HSE06 predicts that H_i near the SiO₂/Si₀.₅Ge₀.₅(001) interface, Si₀.₅Ge₀.₅ coherently strained to Si (1.1 Å into the amorphous SiO2 from interface 2, bonded to 1 O at charge +1, bonded to 1 Si at charge -1) (remark: one site in one model; its rebonding leaves an atom further out short of a bond; this method missed its lab check; includes rebonding) has a vertical level above valence band of Si0.5Ge0.5 (charge 0 to +1) of -0.15 eV, a relaxation energy after the vertical transition (charge 0 to +1) of 0.36 eV and a mass-weighted displacement ΔQ between the charge states (+1/0) of 6.0 amu^½ Å.